Simulation summary

Task: estimate the HSE06 ΔSCF on r2SCAN+rVV10 geometries result for a Ga atom (in C4H10Ga; bonded to 2 C, and to 2 O of the surface) of the adsorbed product of the step O-H* + GaEt3 → O-GaEt2* + C2H6 on hydroxylated monoclinic HfO2(-111), with 2.3 terminal OH and 2.3 bridging OH per nm² (coverage 0.76 per nm²) (remark: its lab check passed, but had no case like this; its calibration, in a metal, may not carry over; the product may have lower forms).
Answer: Ga 2p3/2 BE (vs. E_vac of the adsorbate-free surface, one-point calibration to experiment) 1121.81 eV

Task: estimate the r2SCAN+rVV10 result for the reaction O-H* + O-Mg(C5H5)* → (O)2Mg* + CpH (later ligand exchange; following O-H* + MgCp2 → O-Mg(C5H5)* + CpH; the grafted Mg is bonded to one O and one OH of the surface) on low-cristobalite SiO₂(101) carrying 4.9 single (Q³) SiOH groups per 100 Å² (simulation cell of area 1.63 nm²) (remark: may be largely strain).
Answer: calculated thin-slab band gap including surface states after the reaction and removal of any gaseous product 5.50 eV

Task: estimate the transition-state theory on PBEsol with r2SCAN+rVV10's prefactor result for V/Cu(100) (single adatom) (remark: the same calculation in r2SCAN+rVV10 missed its lab check on barriers; the prefactor is assumed, and may be tenfold off).
Answer: rate per path of the adatom exchange mechanism with a surface-layer atom at 25 °C 0.0041 s⁻¹, rate per path of the adatom exchange mechanism with a surface-layer atom at 100 °C 4.0 s⁻¹, rate per path of the adatom exchange mechanism with a surface-layer atom at 250 °C 10000 s⁻¹ and rate per path of the adatom exchange mechanism with a surface-layer atom at 400 °C 810000 s⁻¹

Task: estimate the r2SCAN ΔSCF on r2SCAN+rVV10 geometries result for a C atom (in a molecule with no bond to the surface; bonded to H, 2 C and Mo; one of 12 alike) of intact adsorbed Mo(C6H6)2 on amorphous Al2O3 with 7.2 OH per nm² (coverage 0.90 per nm²) (remark: its lab check passed, but had no case like this; one small patch, and a learned potential made the glass; the surface is metastable, as it has a lower form).
Answer: C 1s BE (vs. E_vac of the adsorbate-free surface, one-point calibration to experiment) 289.25 eV

Q: What does optB88-vdW//rev-vdW-DF2 give for the reaction Mo(C6H6)2* + O* → Mo(C6H6)* + cyclo[CH(O)CHCHCHCHCH]* on Mo(110) precovered with 4.6 O per nm² (1.75 nm² cell) (remark: the same calculation in rev-vdW-DF2 missed its lab check on clean surfaces' barriers; the path may rise further; only an estimate, as no saddle converged)?
A: The Ea relative to separately adsorbed reactants is 1.31 eV.

Q: What does HSE06 on r2SCAN geometries give for a Ga atom (neighbours O at 1.81, 1.87, 1.88 and 1.94 Å; nearest metal Ga at 2.89 Å; 2.6 Å from the defect) at an O vacancy (charge +2; the missing O was bonded to 2 In and 1 Ga; nearest metals Ga at 2.6 Å, In at 2.6 Å, In at 2.8 Å, In at 3.2 Å and In at 3.4 Å) in amorphous In-Ga-O with In:Ga = 2:1 (remark: such values missed their lab check; a learned potential made the glass; includes a lasting rearrangement of the glass)?
A: The gallium-71 quadrupolar coupling C_Q is 34.2 MHz and the ηQ is 0.29.

Task: estimate the DD-r2SCAN result for a pair made of a Zn dopant on a Ga site and a Cd dopant on a Ga site in GaN (gallium mononitride) (N↑ − N↓ equivalent to 2 μB at q = 0 and 1 μB at q = -1) (remark: from an extrapolated curve; such values missed their lab check).
Answer: reorganization energy in charge state 0, from the optimized geometry of charge state -1 0.32 eV and Huang–Rhys factor on the q = 0 potential energy surface, starting from the q = -1 structure 7.7

Task: estimate the r2SCAN+rVV10 result for HfS₂ (hafnium(IV) sulfide) (space group P3̄m1) (1T, uniaxial stress, tensile along [21̄1̄0], other stress components fully relaxed) (remark: past the first instability in r2SCAN+rVV10).
Answer: length of the most stretched Hf–S bond at 15% tensile strain 2.655 Å, length of the most stretched Hf–S bond at 17.5% tensile strain 2.678 Å, length of the most stretched Hf–S bond at 20% tensile strain 2.703 Å, length of the most stretched Hf–S bond at 22.5% tensile strain 2.729 Å, length of the most stretched Hf–S bond at 23.8% tensile strain 2.741 Å and length of the most stretched Hf–S bond at 25% tensile strain 2.752 Å

Task: estimate the r2SCAN result for an O atom (bonded to 4 Zn; 3.68 Å from the defect) at interstitial H (charge +1; as a hydroxyl; nearest metals Zn at 2.4 Å, In at 2.5 Å, Zn at 2.5 Å, In at 2.6 Å and Zn at 3.0 Å) in amorphous In-Zn-O with In:Zn = 1:3 (remark: such values missed their lab check; a learned potential made the glass; the sign means little, as η is near 1).
Answer: ¹⁷O C_Q -1.13 MHz and ηQ 0.98

Task: estimate the ωB97X-D3(BJ) result for an intermediate of the gas-phase ligand exchange Pt(acac)2 + Al(CH3)2Cl → Pt(acac)Cl + Al(acac)(CH3)2 (singlet, with both the old and the new bonds; acac: acetylacetonate).
Answer: length of the Pt–O bond that is cleaved in the reaction 2.01 Å, platinum-oxygen bond order from Mayer analysis for the bond that the reaction breaks 0.49, length of the Al–Cl bond that is cleaved in the reaction 2.36 Å, aluminum-chlorine bond order from Mayer analysis for the bond that the reaction breaks 0.59, Pt–Cl distance (bond formed in the reaction) 2.30 Å and Mayer bond order for the platinum–chlorine bond established in the course of the reaction 0.62

Q: What does ωB97X-D3(BJ) give for the protolytic elimination of HCl from BClI₂ + HI to form BI₃ in the gas phase?
A: The molar reaction entropy ΔrS at T = 298 K and p = 1 bar is -10.8 J/(mol K) and the zero-point energy difference (products minus reactants) is 1.3 kJ mol⁻¹.

Task: estimate the HSE06 ΔSCF on r2SCAN+rVV10 geometries result for a surface O atom (bonded to Zn, and to Ga of the adsorbate; accepting an H bond from O; 0.6 Å above the adsorbate-free surface's top heavy atom) beside the adsorbed product of the step O-Ga(NMe2)2* + H2O → O-Ga(NMe2)(OH)* + HNMe2 (earlier: Ga(NMe2)3 monomer binds at O-H and loses NMe2 as HNMe2) on hydroxylated wurtzite ZnO(0001), with 5.6 bridging OH per nm² (coverage 0.92 per nm²) (remark: its lab check passed, but had no case like this; the slab has an unscreened polarization field; the slab's own field lowers the top's lines by roughly 0.2 eV against the substrate's; the product may have lower forms).
Answer: O 1s BE (vs. E_vac of the adsorbate-free surface, one-point calibration to experiment) 532.00 eV and O 1s binding energy shift relative to the substrate peak -1.11 eV